Crystal; Case; Theory; Remark; Result
shorted MIM capacitor with a wurtzite Al0.86B0.14N(0001) dielectric and Al(111) electrodes; thickness 8 cation layers, zigzag-chain ordering of the minority cation, fcc-Al strained to the film's in-plane lattice, single domain, abrupt interfaces, P pointing from the first layer to the last; r2SCAN+rVV10; "not checked against measurements; the electrode is strained by up to 5.2%; an electrode reconstructed"; "density of states at the Fermi level in cation plane 1 0.0039 per eV per cation; density of states at the Fermi level in cation plane 2 0.00054 per eV per cation; density of states at the Fermi level in cation plane 3 5.7e-05 per eV per cation; density of states at the Fermi level in cation plane 4 1.3e-05 per eV per cation; density of states at the Fermi level in cation plane 5 6.5e-05 per eV per cation; density of states at the Fermi level in cation plane 6 0.00045 per eV per cation"
amorphous SiO_x (x = 1.5) in a supercell of composition Si44O66; one triplet O2 molecule, at one cell's bottleneck, in a ring of 10 Si and 9 O atoms, centred 2.49 Å from the nearest atom of the undisturbed glass, closest contact O to O 2.65 Å; r2SCAN on r2SCAN+rVV10 geometries; "not checked against measurements; the glass is a bond-switching model; the search can miss sites where the gas takes an electron or reacts"; "barrier to permeation (highest point of the easiest path through the glass, relative to the free gas) 0.19 eV; barrier to diffusion (highest point of the easiest path through the glass, relative to the lowest site) 0.29 eV"
gaseous EtOH; name: ethanol; binary-encounter-Bethe (BEB) theory on G0W0 levels//ωB97X-D3(BJ); this method missed its lab check; peak total electron-impact ionization cross section 7.91 Å²
five-coordinate site of ScF3(100); ligand transfer F* + BBr3 → Br* + BFBr2, which hands Br to a top Sc atom (originally bonded to 5 F), cell area 1.62 nm²; transition-state theory on ωB97M-V//r2SCAN+rVV10; "r2SCAN+rVV10 missed its lab check on barriers; a higher saddle may lie on the way; a lower path may exist; the products lie above the transition state; the saddle covers only a later part of the step"; "log10 of the rate constant of crossing the barrier in s⁻¹ (from the adsorbed state, 150 °C) 9.3; log10 of the rate constant of crossing the barrier in s⁻¹ (from the adsorbed state, 250 °C) 10.0; log10 of the rate constant of crossing the barrier in s⁻¹ (from the adsorbed state, 350 °C) 10.4"
CuAu-type GaInAs2; Sn-vacancy pair (SnIn–VAs), In and Ga in alternate (001) planes (the real alloy is mostly random), charge 0, atom: In with 3 As at 2.71 to 2.93 Å, 1 Ga at 2.90 Å and 1 Sn at 3.23 Å, 1.8 Å from the defect; HSE06 ΔSCF on r2SCAN geometries; "such values missed their lab check, which had only other elements; one k-point can split like atoms by about 0.3 eV"; core-level In 3d binding-energy shift (relative to the perfect crystal) -0.06 eV
Ru at the Σ9 (114)[1-10] symmetric tilt grain boundary in fcc Cu; substituting on the most open Cu site, one solute atom per 1.08 nm²; r2SCAN; this method missed its lab check; segregation energy from a substitutional site in bulk Cu (negative if bound) -0.22 eV
GaP (F-43m) with Te on 6.25% of the P sites (1.5×10²¹ cm⁻³); periodic array of neutral dopants, at the undoped r2SCAN lattice, no spin-orbit coupling; TASK on r2SCAN geometries; not checked against measurements; "Fermi level above the conduction band edge (undoped host with as many electrons in rigid bands) 0.314 eV; density of states at the Fermi level (undoped host with as many electrons in rigid bands) 9.7e+21 per eV per cm³"
bare Mo(110); ordered monolayer of the sulfonic acid C10H5F17O3S (R-SO3H → RSO3* + ½ H2, R = 1H,1H,2H,2H-perfluorodecyl), 3.58 molecules per nm², 1 per cell; optB88-vdW on rev-vdW-DF2 geometries; "this kind of calculation missed its lab check; such changes were mostly too negative; noisy by about 0.05 eV"; change in work function on coating -0.05 eV
otherwise bare GaN (10-10) face strained −1.5% parallel to the surface; reaction CH3* + H* → CH4(g) (recombinative desorption) at two bonded surface atoms (Ga-CH3 and N-H), surface supercell of 1.28 nm²; rev-vdW-DF2//r2SCAN+rVV10; not checked against measurements; "reaction energy (to the separated products) 1.53 eV; reaction energy (to the adsorbed products, before desorption) 1.34 eV; desorption energy of the gaseous product 0.20 eV"
reaction Al(CH3CH(CH2)CH3)(acac)* → Al(acac)* + CH3CH(CH2)CH3* on Al/Cu-terminated θ-CuAl2(101); acac: acetylacetonate; harmonic transition-state theory on optB88-vdW//rev-vdW-DF2; the same calculation in rev-vdW-DF2 missed its lab check on barriers; "log10 of the forward rate constant in s⁻¹ (200 °C) 1.4; log10 of the forward rate constant in s⁻¹ (300 °C) 3.4; log10 of the forward rate constant in s⁻¹ (400 °C) 4.8; log10 of the backward rate constant in s⁻¹ (300 °C, per site at unit coverages) 9.7"
beta-Si3N4; B-Ge pair (BSi–GeSi), charge 0, spin 1/2, about Cs symmetry, nucleus: Si with 4 N at 1.70 to 1.81 Å, 1.81 Å from the atom with the most spin; DD-PBE0 on HSE06 geometries; the isotropic part lacks core polarization; "isotropic ²⁹Si hyperfine coupling a 25.5 MHz; axial ²⁹Si hyperfine coupling b (A∥ = a + 2b) 0.31 MHz"
a-InGaZnO (In:Ga:Zn = 1:3:6); "O atom (bonded to 4 Zn; 3.64 Å from the defect) at an O vacancy holding two H (charge +2; as one H on metal and a hydroxyl; the missing O was bonded to 2 Ga and 1 Zn; nearest metals Ga at 1.8 Å, Ga at 1.9 Å, Zn at 2.6 Å, Zn at 3.2 Å and Ga at 3.4 Å)"; LAK on r2SCAN geometries; "such values missed their lab check; a learned potential made the glass"; quadrupole coupling C_Q of ¹⁷O 1.89 MHz
isolated Pt adatom on Al(111) under 1.5% biaxial tensile strain; -; PBEsol; "the same calculation in r2SCAN+rVV10 missed its lab check on metal adatoms; the adatom is metastable, as it's lower once it enters or rearranges the surface"; adsorption energy from the free atom (negative if bound) -6.820 eV
hydroxylated anatase TiO2(001), with 4.7 terminal OH per nm²; "surface O atom (bonded to Ti, and to Al of the adsorbate; 0.1 Å below the adsorbate-free surface's top heavy atom) beside the adsorbed product of the step O-H* + AlMe2(OiPr) → O-AlMe(OiPr)* + CH4, coverage 0.78 per nm²"; HSE06 ΔSCF on r2SCAN+rVV10 geometries; "its lab check passed, but had no case like this; the real surface's full reconstruction is left out; the product may have lower forms"; "core-level O 1s binding energy (from the vacuum level of the adsorbate-free surface, calibrated to one measured line) 535.54 eV; core-level O 1s binding-energy shift (relative to the substrate's own line) -0.22 eV"
polar orthorhombic (Pca21) ZrO2 with Ca on 3.12% of the cation sites and W on 3.12% of the cation sites; stress-free, one quasi-random Zr30CaWO64 cell, uniform polarization reversal with oxygen crossing the cation planes, through Pbcm; r2SCAN; "the same calculation in r2SCAN+rVV10 missed its lab check; real films switch at far lower fields"; "intrinsic coercive field from the path's steepest slope (forward) 15.2 MV/cm; intrinsic coercive field from the path's steepest slope (backward) 15.8 MV/cm"
BaTiO3 (perovskite, 8 f.u. cell, 1 Nb in place of Ti, 1 N in place of O); most stable configuration found, cell and ions fully relaxed, Cm symmetry; HSE06 on r2SCAN+rVV10 geometries; not checked against measurements; theoretical band gap 3.26 eV